Computed values

At the r²SCAN+rVV10 level, the etch step CH3F(g) → CH3 (on 1 O) + F (on 1 Al) (CH3F breaking its C-F bond) on clean (1-102) face of α-phase Al2O3 (computational cell spanning 1.22 nm² in the surface plane) shows a change in outward dipole moment per cell from the initial surface to the adsorbed products of -0.14 e Å.
At the DFT (r2SCAN) level, Hf diffusing by the vacancy mechanism in scandium trialuminide (Al3Sc) [Pm-3m] (Hf substituting for Al together with an Al vacancy as the initial state, whose lowest-energy solute-vacancy complex places Hf on an Sc site) shows a QTAIM (Bader) net atomic charge of Hf at the saddle point of 0.36 e, a transition-state hafnium magnetic moment of 0 μB, a relaxation volume at the saddle point of 13.7 Å^3, a shortest Hf-Al interatomic distance at the saddle point of 2.82 Å and a shortest Hf-Sc interatomic distance at the saddle point of 2.97 Å.
At the r²SCAN with half a core hole level, an O atom (neighbours Zn at 1.91 Å (which has 4 O), Zn at 1.97 Å (5 O), Zn at 2.05 Å (5 O), In at 2.06 Å (5 O)) in amorphous multicomponent oxide with In, Ga and Zn cations in a mole ratio of 5:1:6 (defect-free, melt-quenched sample 5, broadened by 1 eV, energy scale aligned to the experimental peak of ZnO) (remark: not checked against measurements; a learned potential made the glass) shows an O K-edge peak absorption cross section (single peak) of 1.24 Mb.
At the r²SCAN on HSE06 geometries level, a complex of a Sc dopant on a Zr site and an O monovacancy (ScZr–VO) in monoclinic zirconium dioxide [P21/c] (charge 0, spin 1/2, on the O site with 3 Zr at a mean 2.09 Å, about C1 symmetry, nucleus: Zr with 6 O at 2.04 to 2.26 Å, with the most spin) shows a spin-up minus spin-down electron count in the atom's Voronoi cell of 0.312 electrons.
At the r²SCAN+rVV10 level, a Cl atom (in Cl5Si2; bonded to Si; one of 5 alike) of the adsorbed product of the step O-H* + Si2Cl6 → O-Si(SiCl3)Cl2* + HCl (SiCl3 = trichlorosilyl) on OH/H-terminated AlN(10-10) (one OH on each top-layer Al, one H on each top-layer N) (θ = 1.08 nm⁻²) (remark: the surface is metastable, as it has a lower form; the product may have lower forms) shows a d_Cl-Si of 2.06 Å and a vertical position with respect to the top non-H surface atom prior to adsorption of 1.5 Å.
At the HSE06 on r²SCAN geometries level, an O atom (bonded to 3 Ga; 2.78 Å from the defect) at interstitial H (charge -1; as H on metal; nearest metals Ga at 1.6 Å, Ga at 1.8 Å, Ga at 2.8 Å, Ga at 2.9 Å and Ga at 3.0 Å) in amorphous Ga2O3 (a-Ga2O3) (remark: such values missed their lab check; a learned potential made the glass; usually not the lowest form at this charge) shows an oxygen-17 quadrupolar coupling C_Q of 5.96 MHz.
According to PBE0-D3(BJ)//ωB97X-D3(BJ), the gas-phase dissociation Y(NH2)(OEt)2 → Y(OEt)2 + NH2 (remark: not checked against measurements) has a BDE(0 K) of 3.85 eV.
At the r²SCAN molecular dynamics level, the recoil ejection of MoO from the surface of monolayer of MoS2, then modified (S replaced by 2 O: 2.9 per nm²) (kick along the outward normal to the group MoO as a whole, which has 1 Mo-S and 3 Mo-O bonds to the surface and whose Mo lies 1.53 Å below the highest atom, 1.40 nm² cell at 0 K) (remark: not checked against measurements; may be off, as the trajectory didn't conserve energy well; the threshold for a recoil of one of its atoms alone could be quite different) shows a minimum recoil energy for the Mo to leave as MoO3S of 8.96 eV.
According to r²SCAN+rVV10//rev-vdW-DF2, Al(C2H5)2F on the Al-terminated (110) surface of D0₂₃ ZrAl3 (remark: the same calculation in rev-vdW-DF2 missed its lab check on binding energies; some starts fell apart, so it may be short-lived) has a harmonic-oscillator adsorption free energy at 10 Pa, 200 °C of -0.53 eV, a harmonic-oscillator adsorption free energy at 10 Pa, 300 °C of -0.24 eV and a harmonic-oscillator adsorption free energy at 10 Pa, 400 °C of 0.05 eV.
According to DFT (r2SCAN), an O atom (bonded to 1 In and 3 Zn; 3.05 Å from the defect) at an O vacancy (charge +2; the missing O was bonded to 2 In and 2 Zn; nearest metals Zn at 2.1 Å, In at 2.3 Å, In at 2.3 Å, Zn at 2.4 Å and Zn at 3.5 Å) in amorphous multicomponent oxide with In, Ga and Zn cations in a mole ratio of 2:1:3 (remark: not checked against measurements; a learned potential made the glass; without the cell's charged background, about 0.2 eV higher per unit of positive charge; with the core hole its sign may differ) has an O 1s XPS binding energy shift (initial-state approximation) referenced to the mean of all O sites in the defect-free film of 0.36 eV and an O 1s binding energy shift in the initial-state approximation, relative to the same atom without the defect of 0.15 eV.
At the DFT (PBEsol) level, ordered Cd-for-Ru substitution (1 per 16 Ru sites) in ruthenium (Ru) [P63/mmc] (P-6m2 Ru15Cd simulation cell, zero net charge) shows an average lattice constant a (per host unit cell) of 2.708 Å and a mean cell parameter c, normalised to the host cell of 4.291 Å.
According to DFT (r2SCAN), an O atom (bonded to 2 In, 1 Ga and 1 Zn; 2.44 Å from the defect) at an O vacancy with one H 5.5 Å away (charge +1; as H on metal; the missing O was bonded to 1 In and 2 Ga; the metals nearest to the vacant site are Ga at 1.8 Å, Ga at 2.1 Å, In at 2.3 Å, Ga at 2.8 Å and Ga at 3.3 Å) in amorphous multicomponent oxide with In, Ga and Zn cations in a mole ratio of 2:3:1 (remark: such values missed their lab check; a learned potential made the glass) has an oxygen-17 quadrupolar coupling C_Q of -1.38 MHz and a ηQ of 0.12.
At the HSE06 on r²SCAN+rVV10 geometries level, zinc blende Al0.67Sc0.33N with C on 4.17% of the anion sites and O on 4.17% of the anion sites (stress-free, one quasi-random Al32Sc16C2N44O2 cell) (remark: not checked against measurements) shows a total energy relative to the wurtzite structure of 126.3 meV per formula unit.
According to r²SCAN + harmonic transition-state theory, oxygen vacancy near the SiO2/Si(001) interface (0.0 Å into the Si from interface 1, total charge 0, reaction: among the atoms of Si-Si + HCl, a step that breaks Si-Si and Cl-H and forms Si-H, Si-H and Si-Cl) (remark: one path at one site in one model; a more direct path may be much lower; only H's modes are counted; no tunnelling; not checked against measurements) has a forward-rate isotope ratio, H over D, at T = 125 °C of 2.4, a forward-rate isotope ratio, H over D, at T = 400 °C of 1.8, a kinetic isotope effect on the reverse rate constant, kH/kD, at 125 °C of 2.1 and a kinetic isotope effect on the reverse rate constant, kH/kD, at 400 °C of 1.7.
At the ωB97M-V/SMD//B3LYP-D4 level, H3O⁺-mediated Si–C bond hydrolysis in Si(OH)3–CH3 (low-k SiCOH cluster model) in aqueous solution (dissociative mechanism, 6 additional explicit waters, etchant concentration 1 mol/L) (remark: this method missed its lab check; the change with temperature is unreliable; probably too high, as the hydronium must stay beside the bond) shows a Gibbs free energy barrier at 80 °C (largest rise from the reactants or any preceding minimum) of 183.2 kJ/mol, a decadic logarithm of the Eyring–Polanyi rate per bond in s⁻¹ at 80 °C with etchant at 1 mol dm⁻³ of -14.2, a Gibbs free energy barrier at 160 °C (largest rise from the reactants or any preceding minimum) of 198.7 kJ/mol and a decadic logarithm of the Eyring–Polanyi rate per bond in s⁻¹ at 160 °C with etchant at 1 mol dm⁻³ of -11.0.
At the DFT (r2SCAN) level, a Zn atom (bonded to 4 O; 2.68 Å from the defect) at interstitial H (charge +1; as a hydroxyl; nearest metals Ga at 2.4 Å, Zn at 2.7 Å, In at 2.7 Å, Ga at 2.8 Å and In at 3.2 Å) in amorphous In-Ga-Zn oxide (In:Ga:Zn = 3:2:1) (remark: such values missed their lab check; a learned potential made the glass) shows a ⁶⁷Zn quadrupolar coupling constant C_Q of 22.2 MHz and a ηQ of 0.84.
At the r²SCAN-D4/SMD//B3LYP-D4 level, the aqueous cleavage of the Si-N bond of SiH(OH)2-NHSiH3 (a cluster model of silicon nitride) by HF with HCl (3 further explicit waters, etchant at 1 mol/L, its parts already together, associative path) (remark: this method missed its lab check; the change with temperature is unreliable; ωB97M-V's Si-N barriers are far below those from measured etch rates) shows a lg(k/s⁻¹) per bond from Eyring theory at 80 °C and c(preassociated etchant) = 1 mol/L of 7.7.
According to DFT (PBEsol), a complex of a Te dopant on a Si site and a Si monovacancy (TeSi–VSi) in β-silicon carbide (in the lowest-lying minimum on its diffusion path) (remark: depends on the cell's size; not checked against measurements) has a minimum principal component of the elastic dipole tensor for q = 0 (positive = expansive) of -27.1 eV, an intermediate principal elastic dipole component, charge 0 (sign convention: positive = expansive) of 5.1 eV and a largest eigenvalue of the defect force-dipole tensor at charge 0 (positive when the defect expands the lattice) of 11.6 eV.
According to optB88-vdW//rev-vdW-DF2, Co(CO)2 adsorbed on the CO-precovered (6.6 nm⁻²), Al/Co-terminated CoAl(110) surface (0.91 nm² of surface per periodic cell) (remark: the same calculation in rev-vdW-DF2 missed its lab check on clean surfaces; the program warned about an electronic state; the layer rearranges into a higher form than its reference, and a lower one may exist) has an energy of formation from Co(s), CH4(g), H2O(g) and H2(g) of 3.16 eV.
According to ωB97M-V with measured sublimation enthalpies and rev-vdW-DF2's formation energy of the solid, the gas-to-solid reaction forming one MoSi2(s) from Mo(C6H6)2(g) and 4 SiH2I2(g), with 2 C6H6(g), 2 SiI4(g) and 4 H2(g) as by-products (remark: this method missed its lab check) has a ΔrH(298 K) of -3.76 eV.
At the rev-vdW-DF2 level, the band of the antisymmetric Si-H stretch of SiH2 bonded to two Ge (one mode per cell) at the reacting site before the step SiH2* → SiH* + H* (bridging neighbouring atoms of two dimers in one row (Ge and Ge)) on Si(001)-(2×1) with its outermost layer of Ge, otherwise bare (cell covering 2.4 square nanometres) shows a d_avg of the bonds involved in the stretching mode of 1.504 Å.
At the LAK on r²SCAN geometries level, a Zn atom (bonded to 4 O; 2.56 Å from the defect) at an O vacancy with one H 2.2 Å away (charge -1; as H on metal; the missing O was bonded to 2 In and 1 Ga; the metals nearest to the vacant site are In at 1.4 Å, In at 1.9 Å, Ga at 2.9 Å, Zn at 3.0 Å and Ga at 3.1 Å) in InGaZnO4 in a low-density amorphous state at 5.53 g/cm³ (remark: such values missed their lab check; a learned potential made the glass; it may ionize in a larger cell; metals trap two of the electrons, and in HSE06 such forms are almost never as stable as charge +1) shows a ⁶⁷Zn quadrupolar coupling constant C_Q of 26.8 MHz.
According to transition-state theory on PBEsol with r²SCAN+rVV10's prefactor, a lone iridium adatom at a B step on Ir(111) whose edge has titanium in every second site (remark: the same calculation in r2SCAN+rVV10 missed its lab check on barriers; the adatom is metastable, as it's lower once it enters or rearranges the surface; the added element's arrangement is assumed) has a per-path rate constant for adatom hopping on the terrace at 25 °C of 250000 s⁻¹ and a per-path rate constant for adatom hopping on the terrace at 100 °C of 6.5e+06 s⁻¹.
According to r²SCAN on r²SCAN+rVV10 geometries, HfS2 (P-3m1) with N replacing 1.04% of the S atoms, i.e. 3.1×10²⁰ N atoms per cm³ (ordered uncharged dopants in a bulk layered crystal, r2SCAN+rVV10-optimized lattice of the undoped material, spin-orbit effects ignored) (remark: not checked against measurements) has a penetration of the Fermi level into the valence band of 0.061 eV and an εc − εF of 1.464 eV.
According to DFT (r2SCAN), the 17 O atoms (those within 4 Å of the defect) at an O vacancy with one H 3.1 Å away (charge -1; as H on metal; the missing O was bonded to 3 In; the metals nearest to the vacant site are In at 1.5 Å, In at 2.1 Å, In at 2.4 Å, Zn at 2.4 Å and In at 3.6 Å) in amorphous In-Zn oxide (In:Zn = 2:1) (remark: not checked against measurements; a learned potential made the glass; it may ionize in a larger cell; metals trap two of the electrons, and in HSE06 such forms are almost never as stable as charge +1; includes a lasting rearrangement of the glass; without the cell's charged background, about 0.2 eV higher per unit of positive charge) has an average defect-induced change in the initial-state O 1s binding energy of the same atoms of 0.04 eV.
According to ωB97M-V/C-PCM//B3LYP-D4, the aqueous oxidation of the Si-Si bond of Si(SiH3)(OH)2-SiH3 (a cluster model of silicon) by HO2⁻ (4 further explicit waters, etchant at 1 mol/L, multistep oxidation) (remark: this method missed its lab check) has a Gibbs free energy barrier at 25 °C (largest rise from the reactants or any preceding minimum) of 28.6 kJ/mol and a decadic logarithm of the Eyring–Polanyi rate per bond in s⁻¹ at 25 °C with etchant at 1 mol dm⁻³ of 7.8.
At the r²SCAN on HSE06 geometries level, the Al–vacancy pair (AlC–VC) in cubic diamond (carbon) (charge -2, spin 1/2, about C2h symmetry, nucleus: C with 4 C at 1.53 to 1.55 Å, 2.45 Å from the atom with the most spin, mean of 4 alike) (remark: in a test radical the isotropic part was over 25% off the all-electron value) shows an isotropic HFCC for ¹³C of 8.27 MHz and a dipolar ¹³C hyperfine coupling constant T (A∥ = a_iso + 2T) of 1.91 MHz.
At the HSE06 + one-dimensional multiphonon theory level, a vacancy of O in ceria (CeO2) [Fm-3m] (net spin 0 μB at charge +2 and 1 μB at charge +1) (remark: near or past the s-wave limit, so it only shows fast capture; such values missed their lab check badly, and real capture can be far faster) shows a direct multiphonon-emission cross section for conduction-band electron capture at 300 K, q = +2 of 2.1e-13 cm², a direct multiphonon-emission cross section for conduction-band electron capture at 150 K, q = +2 of 4.4e-13 cm², a direct multiphonon-emission cross section for conduction-band electron capture at 450 K, q = +2 of 1.3e-13 cm², an electron capture coefficient Cn at 300 K by direct multiphonon capture, initial charge state +2 of 1.2e-06 cm³/s and a thermal activation energy of σn near 300 K, electron capture at q = +2 of -0.03 eV.
According to a collision-limit estimate on r²SCAN-D4//PBE0-D3(BJ), the gas-phase reaction Ge(Me-amd)2 → Ge(Me-amd) + Me-amd (Me-amd: N,N'-dimethylacetamidinato) (remark: not checked against measurements) has a log10 of the upper-bound first-order rate constant (s⁻¹) in the high-pressure limit at 400 °C of -1.0.
According to r²SCAN+rVV10, Hf(MeCp)2Me(OMe) adsorbed on bare W(110) (adsorbed without dissociation, 0.67/nm²) (remark: this method missed its lab check; partly dissociated, with a bond stretched by over 18%) has an electronic adsorption energy ΔE_ads, exothermic negative of -3.97 eV.
According to LAK ΔSCF on r²SCAN geometries, amorphous In-Ga oxide (In:Ga = 2:1) (defect-free, quenched sample 4) (remark: such values missed their lab check; a learned potential made the glass) has a change in the site-averaged binding-energy spacing ΔEB(O 1s − In 3d) on going from crystalline In2O3 to the sample of -0.03 eV and a Δ[EB(O 1s) − EB(Ga 2p)] (mean binding energies, relative to crystalline β-Ga2O3) of -0.45 eV.
At the RPBE//r²SCAN+rVV10 level, the etch step (*O)SiF2(CH3) + HF(g) + H2O(g) → *OH + H2O(g) + SiF3(CH3)(g) (HF breaking the last Si-O back bond, with H2O as the proton's relay) on (101) surface of α-cristobalite SiO2 with a single-silanol density of 4.9 nm⁻² (computational cell spanning 1.63 nm² in the surface plane) (remark: r2SCAN+rVV10 missed its lab check on barriers) shows an activation energy from the adsorbed state of 1.22 eV, a transition-state energy minus the sum of the isolated reactant energies of 0.37 eV, a backward barrier from the surface-bound products of 0.99 eV and an overall reaction barrier, taken as the greatest climb from any state to a later one on the energy profile including desorption of 1.22 eV.